DFT results

Ge with 25% Si, doped with 10^19.4 cm⁻³ Al, grown at 850 °C with 10^−1.5 bar of hydrogen, annealed at 650 °C by our DFT code (r2SCAN) -> base-10 logarithm of the hole concentration per cm³ 19.40, acceptor level EA 0.0137 eV, dopant chemical potential relative to saturation -0.521 eV
WSe2, doped with 10^20.7 cm⁻³ Nb, grown at 1100 °C with anion share 0.6 by HSE06 defect energies with mass action -> base-10 logarithm of the hole concentration per cm³ 20.70, base-10 logarithm of the equilibrium solubility in cm⁻³ 21.03, dopant chemical potential relative to saturation -0.228 eV
Ga-doped Ge (10^19.85 cm⁻³) grown at 900 °C by HSE (25% exact exchange in Si, 33% in Ge) defect energies with mass action -> base-10 logarithm of the hole concentration per cm³ 19.85, dopant chemical potential relative to saturation -0.593 eV
GaAs containing 10^20 Zn atoms/cm³, grown at 900 °C and anion richness 0.3 (0 = anion-poor, 1 = anion-rich) by VASP (PBEsol with hybrid band edges) -> base-10 logarithm of the hole concentration per cm³ 19.92, acceptor level EA 0.0223 eV, log10 of the compensating charge concentration in cm⁻³ 18.89, dopant chemical potential relative to saturation 0.0692 eV
GaSe containing 10^18.1 Cd atoms/cm³, grown at 900 °C and anion richness 1 (0 = anion-poor, 1 = anion-rich) by VASP (PBEsol with hybrid band edges) -> base-10 logarithm of the hole concentration per cm³ 16.64, log10 of the compensating charge concentration in cm⁻³ 17.51, dopant chemical potential relative to saturation 0.0650 eV
GaSb containing 10^19.65 Be atoms/cm³, grown at 600 °C and anion richness 0.54 (0 = anion-poor, 1 = anion-rich) by HSE (33% exact exchange) defect energies in mass action -> base-10 logarithm of the hole concentration per cm³ 19.65, log10 of the compensating charge concentration in cm⁻³ 14.15, base-10 logarithm of the equilibrium solubility in cm⁻³ 19.76, dopant chemical potential relative to saturation -0.0474 eV
CdTe, doped with 10^16.8 cm⁻³ P, grown at 410 °C with anion share 0.42 by VASP (PBEsol with hybrid band edges) -> base-10 logarithm of the hole concentration per cm³ 16.70, base-10 logarithm of the equilibrium solubility in cm⁻³ 15.92, dopant chemical potential relative to saturation 0.231 eV
4H-SiC:Al,Ge ([Al] = 10^19.6 cm⁻³, [Ge] = 10^19 cm⁻³, growth temperature 1500 °C, anion share 1) by our DFT code (r2SCAN) -> base-10 logarithm of the hole concentration per cm³ 18.86, acceptor level EA 0.160 eV, dopant chemical potential relative to saturation -0.221 eV
ZnTe containing 10^18 Ag atoms/cm³, grown at 1000 °C and anion richness 0.4 (0 = anion-poor, 1 = anion-rich) by VASP (PBEsol) -> base-10 logarithm of the hole concentration per cm³ 18.75, base-10 logarithm of the equilibrium solubility in cm⁻³ 19.84, dopant chemical potential relative to saturation -0.689 eV
GaAs, doped with 10^20.55 cm⁻³ Be, grown at 1000 °C with anion share 0.75 and 10^−1 bar of hydrogen, annealed at 550 °C by VASP (PBEsol with hybrid band edges) -> base-10 logarithm of the hole concentration per cm³ 20.34, acceptor level EA 0.0202 eV, dopant chemical potential relative to saturation 0.0154 eV
BAs, doped with 10^18.55 cm⁻³ Be, grown at 900 °C with anion share 1 by VASP (PBEsol with hybrid band edges) -> base-10 logarithm of the hole concentration per cm³ 18.45, dopant chemical potential relative to saturation -0.320 eV
Si–10% Ge alloy with Ga and Sb concentrations of 10^20 and 10^16 cm⁻³ respectively, grown at 900 °C under a hydrogen partial pressure of 10^−1 bar and post-annealed at 300 °C by our DFT code (r2SCAN) -> base-10 logarithm of the hole concentration per cm³ 20.00, base-10 logarithm of the equilibrium solubility in cm⁻³ 20.24, dopant chemical potential relative to saturation -0.115 eV